| Compound | Space group | Functional | Remark | Highest phonon wavenumber at q = 0 (without LO–TO splitting) [cm⁻¹] |
|---|---|---|---|---|
| MnPt₄Cu₃ | Pmmm | PBEsol | without LO-TO splitting | 237 |
| Cr₂NiSn₃ | Cmmm | PBEsol | without LO-TO splitting | 280 |
| W₃Ta₂NbAl₂ | Pm | PET-OMat-S (machine-learned potential) | without LO-TO splitting | 326 |
| Ba₂SnBi₂ | Cmc2₁ | PET-OMat-S (machine-learned potential) | without LO-TO splitting | 125 |